IrBaO5 (space group P-1), (010) face, t_film = 11.6 Å by MS-PBEl => computed band gap 0.00 eV